First-principles data

monoclinic ZrTaSe₄ [P2/m, monoclinic] by r2SCAN+D3(BJ) -> theoretical density 6.912 g cm⁻³, mean distance to the closest neighbouring atom 2.615 Å, lattice parameter a 6.209 Å, length of lattice vector b 3.615 Å, length of lattice vector c 6.295 Å, lattice angle β of the conventional cell 90.17 °
monoclinic Sn₅MgO₆ [Pm, monoclinic], external pressure of 2.5 GPa by TPSS -> electron band mass 0.46 m_0
monoclinic NiPd₂IrGe₄ [Pm, monoclinic] by GGA-PBE -> formation energy per atom -0.32 eV per atom
rhombohedral graphite (C) [R3̄m, rhombohedral] by vdW-DF-cx -> wavenumber of the lowest-lying optical phonon at the Brillouin zone centre (negative if imaginary) 789.5 cm⁻¹
hexagonal BaSi₂ [P6/mmm, hexagonal] by r²SCAN -> formation energy per atom -0.38 eV per atom; vs observed: BaSi2 (Pnma): formation enthalpy -36.6 kcal/mol (298 K)
orthorhombic Sn₂GeSiO₈ [Cmm2, orthorhombic], -4.5% [001] uniaxial strain by GGA-PBEsol -> E_strained − E_unstrained 29.31 meV/atom, uniaxial normal stress (compression negative) -20.60 GPa
SnPbGe2 [R3m] by revPBE+SOC -> formation energy per atom 0.14 eV per atom
orthorhombic PbHfMg₂O₆ [Amm2, orthorhombic] by LDA (remark: doubtful) -> hole effective mass (harmonic mean over directions) 0.995 m_0
hexagonal CoFe [P6̄m2, hexagonal], with the lattice vectors of FePd by GGA-PBE -> mean distance to the closest neighbouring atom 2.679 Å, avg. NN distance at the Co site (12 neighbors) 2.702 Å
Ag3Ga [Pm-3m] by LDA (remark: without LO-TO splitting) -> top zone-centre optical mode 179 cm⁻¹
rhombohedral ScBiO₃ [R3m, rhombohedral] by GGA-PBEsol (remark: doubtful: it includes the strain energy of another functional's geometry) -> formation energy per atom -2.42 eV per atom
monoclinic PtZrSe₄ [P2/m, monoclinic], applied [001]–[010] shear of +2.25% by PBE+D3(BJ) -> E_strained − E_unstrained 0.976 meV/atom, tangential stress 0.645 GPa
CsCl-type CaTl [Pm-3m], +3.38% shear strain between [001] and [110] by PBE+D3(BJ) -> density of states within about 0.2 eV of the Fermi energy 0.484 states/eV per atom, ⟨v_F⟩ 9.283 10⁵ m/s, E_strained − E_unstrained 3.499 meV/atom, tangential stress 1.154 GPa
TaWS2Se2 [P3m1], +1.5% biaxial strain in the (0001) plane by r2SCAN+rVV10 -> E_strained − E_unstrained 6.913 meV/atom, average in-plane stress (σ_xx + σ_yy)/2 (tensile > 0) 3.648 GPa
monoclinic Sn₆In₃PdAu₂ [Cm, monoclinic], (100) in-plane biaxial strain of +1.5% by PET-OMAD-S (machine-learned potential) -> E_strained − E_unstrained 1.966 meV/atom, average in-plane stress (σ_xx + σ_yy)/2 (tensile > 0) 0.863 GPa
cubic TiZrBa₂O₆ [Fm3̄m, cubic] by MACE-MPA-0 (machine-learned potential) -> isotropic shear modulus μ (Hill approximation) 88.86 GPa, modulus of elasticity (Hill average) 223.7 GPa, c11 268.7 GPa, c12 97.06 GPa, c44 90.94 GPa, ν_VRH 0.258